Simulation summary

formula & space group & system & theory & remark & result \\
\hline
Rh_2 cluster on TiN(111) with NH at 100% of the next-layer N sites & - & lowest-energy structure lying parallel to the surface & r²SCAN+rVV10 & an idealized termination; the flat form isn't level & minimum Rh–Rh distance within the cluster 2.47 Å; d_min to surface N 1.97 Å; cluster net charge from Bader analysis 0.21 e; ms of the cluster (Hirshfeld, net) 0.0 μ_B; E_adh, frozen free-cluster reference (positive = bound) 2.62 eV \\
CH3CH2CH2 adsorbed on Hf/N-terminated HfN(100) & - & - & optB88-vdW//rev-vdW-DF2 & the same calculation in rev-vdW-DF2 missed its lab check; the program warned about an electronic state & formation energy relative to CH4(g) and H2(g) 1.03 eV \\
GaN (gallium(III) nitride) & - & silicon interstitial & G0W0@r²SCAN + r²SCAN relaxation energies & a lower state may be missing; an unsure finite-size correction; the host's gap may be too narrow; not converged with the cell's size; not checked against measurements & E(4+/2+) - E_VBM 1.55 eV \\
gas-phase reaction NiCl2 + HCOOH → Ni(HCOO)Cl + HCl & - & - & PBE0-D3(BJ)//ωB97X-D3(BJ) & the same calculation in ωB97M-V missed its lab check on activation energies; the saddle lies below the separated products & enthalpy barrier at 298 K with respect to the free reactants on the triplet potential energy surface -26.7 kJ mol⁻¹ \\
ZnO (zinc(II) oxide) & - & complex formed by a substitutional nitrogen impurity at the oxygen site and a substitutional indium impurity at the zinc site, charge 0, atom: N with 3 Zn at 1.93 Å and 1 In at 2.04 Å, part of the defect & PBEsol ΔSCF on r²SCAN geometries & such values missed their lab check & N 1s XPS chemical shift vs. N on the O site (q = -1) 0.85 eV \\
dissociation of adsorbed CH2NH into adsorbed CH2N and H on Ru(10-11) & - & - & harmonic transition-state theory on rev-vdW-DF2 & this method missed its lab check on barriers & log10 of the forward rate coefficient in s⁻¹ at 200 °C 3.2; log10 of the forward rate coefficient in s⁻¹ at 300 °C 5.0; log10 of the forward rate coefficient in s⁻¹ at 400 °C 6.3; log₁₀(k_−1/s⁻¹), reverse step, per site with θ = 1 for each reacting adsorbate, T = 300 °C 1.7; log10 of the reactive uptake coefficient per gas-surface collision at T = 300 °C 0.0 \\
clean Ge(111)-2×2 adatom surface & - & neutral P atom on Ge's site, 1.66 nm² simulation cell & RPBE//r²SCAN+rVV10 & r2SCAN+rVV10 missed its lab check & segregation energy from the sixth atomic layer to an adatom's place (negative if favourable) 0.11 eV; segregation energy from the sixth atomic layer to the top atomic layer (a site that bears an adatom) (negative if favourable) -0.42 eV; segregation energy from the sixth atomic layer to the top atomic layer (a threefold site) (negative if favourable) -0.72 eV; E_seg(6→2), negative = favourable -0.64 eV; segregation energy from the sixth atomic layer to the third atomic layer, negative if favourable -0.32 eV \\
SnBr4 adsorbed on bare Cu(111) & - & coverage 1.14 per nm², reacted: split into SnBr2 (on Cu) and 2 × Br (on Cu), 2 Br-Sn bonds opened & vdW-DF2 & - & shortest bond length between an Br atom of the adsorbate and an Cu atom of the surface 2.60 Å \\
Si(100)-(2×1), with one OH and one H on each dimer, and every OH on the same side of the row & - & reaction O-H* + AlMe3 → O-AlMe2* + CH4 (first ligand exchange), 1.18 nm² cell & transition-state theory on r²SCAN+rVV10 & this method missed its lab check on barriers & lg(k/s⁻¹) for passage over the barrier from the adsorbed state at 100 °C 6.6; lg(k/s⁻¹) for passage over the barrier from the adsorbed state at 200 °C 8.2; lg(k/s⁻¹) for passage over the barrier from the adsorbed state at 300 °C 9.3; lg(k/s⁻¹) for passage over the barrier from the adsorbed state at 400 °C 10.0 \\
amorphous Ta2O5 with 4.7 OH per nm² & - & reaction O-[C3H9Si]* + MoCl5 → O-MoCl4* + [C3H9Si]Cl at a full inhibitor layer of (dimethylamino)trimethylsilane (bound by SiMe3(NMe2) + H* → SiC3H9* + C2H7N; 3.9 per nm²), 1.27 nm² cell, gas at 10 Pa & transition-state theory on optB88-vdW//r²SCAN+rVV10 & not checked against measurements; a higher saddle may lie on the way; an unconfirmed saddle; one patch of a glass that a learned potential made; other bonds change too; the slab has a lower form; with estimated vibrations & Arrhenius activation energy for reaction from the adsorbed state (400 °C) 2.98 eV; log10 of the rate constant from the adsorbed state in s⁻¹ at 400 °C -9.5; log10 of the backward rate constant (s⁻¹) at 400 °C 6.6; log10 of the reaction probability per impingement at T = 400 °C -21.8 \\
[WO3(C6H4O2)(H2O)]²⁻(aq) & - & distorted octahedral, singlet, ligand bound by 2 phenolic O; ligand, in any protonation state: catecholate & ωB97M-V/SMD//B3LYP-D4 with no outer waters & - & IAO partial charge of W 1.97 e; intrinsic atomic orbital charge on the catecholate ligand -1.32 e; mean IAO partial charge per oxo oxygen -0.91 e; net charge of the inner-sphere water molecule in the intrinsic atomic orbital basis 0.08 e; intrinsic atomic orbital (IAO) charge of the most positive hydrogen 0.418 e \\
gas-phase reaction Mg(iBu)2 → Mg(iBu) + iBu & - & - & ωB97M(2)//PBE0-D3(BJ) & not checked against measurements & DH_298 (bond dissociation enthalpy) 248.9 kJ mol⁻¹ \\
the gas-phase reaction TaF4(OtBu) → TaF4 + OtBu & - & - & a collision-limit estimate on ωB97M(2)//PBE0-D3(BJ) & not checked against measurements & maximum possible log10 k∞ at 200 °C, k∞ in s⁻¹ -32.0; maximum possible log10 k∞ at 300 °C, k∞ in s⁻¹ -23.0; maximum possible log10 k∞ at 400 °C, k∞ in s⁻¹ -16.6 \\
gas-phase dissociation Al(CH2SiMe3)Cl2⁺ (rearranged) → Al(CH2SiMe3)Cl + Cl⁺ & - & - & ωB97M-V//ωB97X-D3(BJ) & not checked against measurements & dissociation energy at 0 K 9.13 eV \\
polar orthorhombic (Pca21) Hf0.5Zr0.5O2 with Lu on 12.5% of the cation sites and Ta on 12.5% of the cation sites & - & stress-free, one quasi-random Hf12Zr12Lu4Ta4O64 cell & DFT-HSE06 & - & orientationally averaged static dielectric constant, clamped cell 23.5; εaa(0) at fixed strain, a being the long axis 20.4; static relative permittivity εr along the b axis at constant strain 25.8; static k value along the polar c axis at fixed strain 24.4 \\
hole-induced peroxide defect (self-trapped holes, net charge +2) in amorphous In-Ga-Zn oxide of atomic ratio In:Ga:Zn = 3:1:2 & - & on atoms within a few Å of an O site at the top of the valence band, originally bonded to Zn at 1.95 Å, Zn at 2.00 Å, In at 2.08 Å, Zn at 2.39 Å & HISS & a learned potential made the glass; not checked against measurements, and a related check on crystals missed; a single hole may be bound too weakly; one site in one model & U_eff -1.76 eV \\
(001) SnF4 surface & - & ligand transfer F* + SiHCl(CH3)2 → Cl* + SiHF(CH3)2, which hands Cl to a top Sn atom (originally bonded to 6 F), in-plane supercell area: 1.65 nm2 & RPBE//r²SCAN+rVV10 & r2SCAN+rVV10 missed its lab check on barriers; a higher saddle may lie on the way & activation energy from the adsorbed state 0.96 eV; transition-state energy relative to the separated reactants 0.93 eV; reverse barrier height referenced to the adsorbed products 1.26 eV \\
a-In2O3 & - & O atom (bonded to 4 In; 2.96 Å from the defect) at interstitial H (charge -1; as H on metal; nearest metals In at 1.7 Å, In at 2.0 Å, In at 3.0 Å, In at 3.1 Å and In at 3.1 Å) & DFT-r2SCAN & such values missed their lab check; a learned potential made the glass; usually not the lowest form at this charge; includes a lasting rearrangement of the glass & electric quadrupole coupling constant C_Q of the O-17 nucleus -2.12 MHz; η (EFG) 0.66 \\
the gas-phase reaction HF + SiCl(OSiH3)3 → HCl + SiF(OSiH3)3 & - & second reactant: a molecular model of a chloride; surface modeled: silica & ωB97M-V//ωB97X-D3(BJ) & not checked against measurements & heat of reaction ΔH at 298 K -52.6 kJ mol⁻¹; ΔrG(100 °C, 1 bar) -47.0 kJ mol⁻¹; ΔrG(200 °C, 1 bar) -45.9 kJ mol⁻¹; ΔrG(300 °C, 1 bar) -44.9 kJ mol⁻¹; ΔrG(400 °C, 1 bar) -44.0 kJ mol⁻¹ \\
dipolar dissociation (DD) channel e⁻ + GeClI2 → I⁻ + [GeClI]⁺ + e⁻ (gas phase) & - & - & ωB97M-V//ωB97X-D3(BJ) & not checked against measurements & thermochemical threshold Eth(0 K) 7.33 eV \\
gas-phase reaction In(NMe2) → InH + MeN=CH2 & - & - & ωB97M(2)//PBE0-D3(BJ) & not checked against measurements; the saddle lies below the separated products & HTS − H_reactants at 298 K, single step 137.7 kJ mol⁻¹ \\
the product complex of the gas-phase ligand exchange AlF3 + AlI3 → AlF2I + AlFI2 & - & singlet & ωB97X-D3(BJ) & - & aluminum–fluorine distance for the bond that the reaction cleaves 1.81 Å; Mayer bond order of the reaction's scissile Al–F bond 0.62; aluminum–iodine distance for the bond that the reaction cleaves 4.47 Å; Mayer bond order of the reaction's scissile Al–I bond 0.02; Al–I distance (bond formed in the reaction) 2.42 Å; Al-I Mayer bond order (bond formed by the reaction) 1.27 \\
amorphous In-Zn oxide (In:Zn = 1:2) & - & Zn atom (bonded to 4 O; 3.46 Å from the defect) at an O vacancy holding one H (charge +1; as H on metal; the missing O was bonded to 2 In and 2 Zn; nearest metals Zn at 1.9 Å, In at 2.1 Å, In at 2.3 Å, Zn at 2.9 Å and Zn at 3.5 Å) & HSE06 on r²SCAN geometries & such values missed their lab check; a learned potential made the glass & nuclear quadrupole coupling constant C_Q of ⁶⁷Zn 28.5 MHz \\
monoclinic hafnium dioxide & P21/c & complex formed by the oxygen vacancy and a substitutional sulfur impurity at the oxygen site, charge 0, on the O site with 3 Hf at 2.04 to 2.14 Å, atom: S with 5 Hf at 2.36 to 3.21 Å and 7 O at 2.68 to 2.96 Å, part of the defect & HSE06 ΔSCF on r²SCAN geometries & such values missed their lab check, which had only other elements & S 2p XPS chemical shift vs. S on the O site (q = 0) 0.08 eV \\
bare W(110) & - & tetrakis(tert-butoxo)hafnium adsorbed on a full inhibitor layer of pyridine (bound by pyridine → C5H4N* + ½ H2; 4.7 per nm²), 1.48 nm² cell & rev-vdW-DF2//r²SCAN+rVV10 & not checked against measurements & energy change on adsorption of the intact molecule (negative if bound) -0.79 eV \\
cubic CoSi2 (cobalt disilicide) & Fm-3m & CaF2-type, under uniaxial tensile stress along [111] & DFT-r2SCAN & the structure may change to another form before the highest stress & interatomic distance for the most elongated Si–Si neighbor pair under 9.4% tensile strain 2.866 Å; interatomic distance for the most elongated Si–Si neighbor pair under 10% tensile strain 2.882 Å; interatomic distance for the most elongated Si–Si neighbor pair under 12.5% tensile strain 2.931 Å; interatomic distance for the most elongated Si–Si neighbor pair under 15% tensile strain 2.975 Å; interatomic distance for the most elongated Si–Si neighbor pair under 17.5% tensile strain 3.021 Å; interatomic distance for the most elongated Si–Si neighbor pair under 20% tensile strain 3.058 Å \\
tetragonal zirconium oxide & - & substitutional manganese impurity at the zirconium site & DFT-r2SCAN & - & dNN(Mn–O) at q = +3 1.63 Å; off-center displacement of Mn (charge state +3) 0.00 Å; dNN(Mn–O) at q = +2 1.67 Å; off-center displacement of Mn (charge state +2) 0.01 Å; dNN(Mn–O) at q = -1 1.90 Å; off-center displacement of Mn (charge state -1) 0.31 Å \\
reaction 2 Al(CH3)3(g) + 5 MoO2Br2(g) → Mo(s) + 4 MoOBr2(g) + 2 AlBr(g) + 6 CO(g) + 9 H2(g) & - & - & CCSD(T) with measured sublimation enthalpies & - & reaction enthalpy at 298 K 13.96 eV \\
silanol-terminated SiO2 (α-cristobalite, (101) face) with 4.9 single ≡Si–OH sites per nm² & - & C atom (in C4H10AlO; bonded to H, O and 2 C) of the adsorbed product of the step O-H* + AlMe2(OiPr) → O-AlMe(OiPr)* + CH4, surface coverage 0.61 nm⁻² & HSE06 ΔSCF on r²SCAN+rVV10 geometries & not checked against measurements; the product may have lower forms & C 1s binding energy shift relative to C bonded to H, O and 2 C in gas-phase AlMe2(OiPr) -0.17 eV \\
gas-phase dissociative electron attachment e⁻ + GaCl3(NHMe2) → GaCl2(NHMe2)⁻ + Cl & - & - & B2GP-PLYP-D3(BJ)//ωB97X-D3(BJ) & not checked against measurements & thermochemical threshold Eth(0 K) 2.35 eV \\
amorphous In-Ga-Zn oxide (In:Ga:Zn = 5:1:6) & - & O atom (neighbours In at 2.15 Å (which has 6 O), In at 2.17 Å (5 O), In at 2.22 Å (6 O), Zn at 2.34 Å (5 O)), defect-free, quenched sample 1, 1 eV broadening, energy scale calibrated to ZnO's measured peak & LAK with a full core hole on r²SCAN geometries & such values missed their lab check; a learned potential made the glass & onset energy of the oxygen K-edge NEXAFS spectrum at the 0.25 Mb level 531.09 eV; E_centroid (O K-edge XAS, 528–548 eV) 538.02 eV; oxygen K-edge absorption peak energy (1st of 4 peaks) 532.8 eV; O K-edge photoabsorption peak location (no. 2 of 4) 537.7 eV; E_peak (O K-edge absorption, peak 3 of 4) 539.9 eV; photon energy of the 4th of 4 absorption maxima at the oxygen K edge 543.4 eV \\
gaseous CHF2CF2 & - & name: 1,1,2,2-tetrafluoroethyl radical & ωB97M-V//ωB97X-D3(BJ) & - & adiabatic ionization energy (AIE) 8.78 eV; adiabatic electron affinity (AEA) 1.66 eV \\